DFT results

r2SCAN+rVV10 run on Y2InTe4 (space group C2/m, no. 12) finished: formation energy per atom = -1.2 eV/atom
r2SCAN+rVV10 run on Ir2Se2BrCl (space group Pmm2) finished: formation energy per atom = -0.4 eV/atom
r2SCAN+U run on CdCoP2O7 (space group P1) finished: formation energy per atom = -2.2 eV/atom
r2SCAN meta-GGA run on Sc8AlC4 (space group I4/m, no. 87) finished: formation energy per atom = -0.5 eV/atom
r2SCAN+U run on Ba2CuFe2F14 (space group P-1, no. 2) finished: formation energy per atom = -2.8 eV/atom
r2SCAN+rVV10 run on NaSrTaS4 (space group P21/m) finished: formation energy per atom = -1.6 eV/atom
r2SCAN meta-GGA run on ScPd7P2 (space group I4/mmm, no. 139) finished: formation energy per atom = -0.7 eV/atom
r2SCAN meta-GGA run on Zr2CoPdZn (space group P2_1/m, no. 11) finished: formation energy per atom = -0.4 eV/atom
r2SCAN+U+rVV10 run on CuPd2F6 (space group C2/c, no. 15) finished: formation energy per atom = -1.4 eV/atom
r2SCAN meta-GGA run on ZrCoNiGa (space group F-43m, no. 216) finished: formation energy per atom = -0.5 eV/atom
r2SCAN meta-GGA run on KPdCr2O8 (space group P-3, no. 147) finished: formation energy per atom = -1.6 eV/atom
r2SCAN+rVV10 run on BaLaAgTe2S (space group Cmcm) finished: formation energy per atom = -1.7 eV/atom